Simulation summary

- scheelite LuNbO4 in I41/a, (001) surface, 10.7 Å film: HISS computed band-gap energy 6.1 eV
- InCu3O2 in Cmce: HISS computed band-gap energy 0.3 eV